With PBE+U, we obtain for Na₂CoFeF₇ [#74] a formation enthalpy of -2.7 eV per atom.